DFT results

| crystal | space group | system | theory | remark | result |
|---|---|---|---|---|---|
| In3AgLa2 | Cm, no. 8 | - | r2SCAN+SOC | - | electronic density of states near the Fermi level (within about 0.2 eV) 0.667 states/eV per atom |
| TlCsO2 | R3m, no. 160 | - | r2SCAN | - | mass density 8.281 g/cc; nearest-neighbor distance averaged over all atoms 2.508 Å; cell parameter a 3.540 Å; lattice parameter c 20.46 Å; average distance from the Cs site to its 6 nearest neighbors 3.035 Å |
| Ni2CoFe3 | Pmmm, no. 47 | - | PBEsol | - | magnetic moment 1.70 μB per atom |
| ZrTi2SnS8 | P2/m | - | HSE12s | - | computed lowest direct band-gap energy E_dir 1.306 eV |
| chalcopyrite CdGeAs2 | I-42d | +3% uniaxial strain along [110] | LDA | - | E(ε) − E(0) 5.375 meV atom⁻¹; uniaxial stress (+ tensile, − compressive) 2.318 GPa |
| Ti3C2N | P-3m1, no. 164 | using the Zr3C2N cell parameters | r2SCAN | - | lowest zone-center optical phonon frequency (negative if imaginary) -27.99 cm^-1 |
| Ru2SrO6 | P-31m, no. 162 | +0.75% shear, axes [1-100] and [0001] | r2SCAN | - | lowest zone-center optical phonon frequency (negative if imaginary) 104.3 cm^-1 |
| ZnBaOTe | Cmcm, no. 63 | - | PBEsol | without LO-TO splitting | top zone-centre optical mode 558 cm^-1 |
| ZrCs2Br5I | I4mm, no. 107 | (100) plane strained biaxially by +0.8% | PBEsol | - | E(ε) − E(0) 0.306 meV atom⁻¹; average in-plane normal stress (+ tensile, − compressive) 0.164 GPa |
| Bi2RuLiO6 | R3, no. 146 | - | PBEsol | not the ground state | magnetic moment 0.27 μB per atom |
| Ni3Li2Si | R-3m, no. 166 | - | PBEsol | - | electronic density of states near the Fermi level (within about 0.2 eV) 0.459 states/eV per atom; arithmetic mean of the Voigt and Reuss shear moduli 66.50 GPa; Hill-averaged Young's modulus 168.7 GPa; stiffness matrix element C11 210.4 GPa; stiffness matrix element C12 71.55 GPa; stiffness matrix element C13 73.73 GPa |
| PtS | P4_2/mmc, no. 131 | uniaxial strain ε = -0.5% along [100] | PBEsol | - | lowest zone-center optical phonon frequency (negative if imaginary) 107.5 cm^-1 |
| Ag2SrS2 | P-3m1, no. 164 | - | revTPSS | - | volume 22.0 Å^3/atom |
| TaNi2Ag | P4/mmm | on the lattice of VNi2Ag | HSE06 | - | computed E_g 0.00 eV |
| TlAsTe2 | R3m | - | r2SCAN+SOC | - | computed lowest direct band-gap energy E_dir 0.601 eV |
| Zr3CN2 | P-3m1, no. 164 | - | r2SCAN | - | c-axis resistivity scaling figure of merit (ρ_0λ) 9.244 10⁻¹⁶ Ω m² |
| HgTl2SiSe4 | I-42m, no. 121 | (100) plane strained biaxially by -1.5% | TASK | - | computed E_g 1.85 eV |
| Ga4AsN3 | P-43m | - | PBEsol | - | volume 13.8 Å^3/atom |
| LaRbSe2 | R-3m, no. 166 | - | PBEsol | - | arithmetic mean of the Voigt and Reuss shear moduli 19.86 GPa; Hill-averaged Young's modulus 50.02 GPa; stiffness matrix element C11 67.06 GPa; stiffness matrix element C12 20.51 GPa; stiffness matrix element C13 21.46 GPa |
| AgCuSr2 | P4/mmm, no. 123 | - | PBEsol | - | K_0 34 GPa |
| Bi2ZnSr2 | Cmc2_1, no. 36 | - | r2SCAN0 | - | computed E_g 1.16 eV |
| Al2In3P4Sb | R3m, no. 160 | - | PBEsol | - | enthalpy of formation -0.24 eV atom⁻¹ |
| SrRaO2 | R-3m, no. 166 | - | PBEsol | - | ⟨ε_∞⟩ 4.220; polarization-averaged long-wavelength refractive index 2.054; birefringence Δn (n_e − n_o) -0.006 |
| Mg2Cu2Al | Immm | - | r2SCAN | - | enthalpy of formation -0.15 eV atom⁻¹ |
| VRb2CsO4 | I-42m, no. 121 | pressure: 2.5 GPa | HSE06 | - | computed lowest direct band-gap energy E_dir 5.450 eV |
| Sr6AsN | C2/m, no. 12 | uniaxial strain ε = -3% along [100] | HISS | - | volume 40.1 Å^3/atom |
| PtCaGe | Imm2, no. 44 | pressure: 4.5 GPa | r2SCAN | without LO-TO splitting | top zone-centre optical mode 253 cm^-1 |
| AlB5Sb5As | Pm | - | PET-OMat-S (machine-learned potential) | - | lowest zone-center optical phonon frequency (negative if imaginary) 72.92 cm^-1 |
| PbCs2I4 | C2/m, no. 12 | - | r2SCAN | - | lowest zone-center optical phonon frequency (negative if imaginary) 32.33 cm^-1 |
| Na2CdSe2 | P3m1 | - | PET-OMAD-S (machine-learned potential) | - | arithmetic mean of the Voigt and Reuss shear moduli 14.05 GPa; Hill-averaged Young's modulus 36.16 GPa; stiffness matrix element C11 55.11 GPa; stiffness matrix element C12 26.90 GPa; stiffness matrix element C13 16.84 GPa; stiffness matrix element C33 34.49 GPa |
| In4Co | Pm-3m, no. 221 | - | PET-OMat-S (machine-learned potential) | - | lowest zone-center optical phonon frequency (negative if imaginary) 31.87 cm^-1 |
| CdSe | R3m, no. 160 | uniaxial strain ε = -3% along [1-100] | PET-MAD-S 1.6 (machine-learned potential) | - | lowest zone-center optical phonon frequency (negative if imaginary) 22.33 cm^-1 |